Calculated properties

Q: What does DFT-r2SCAN give for the (010) surface of Hg3Se2S (Cc)?
A: The surface formation energy is 0.21 J/m².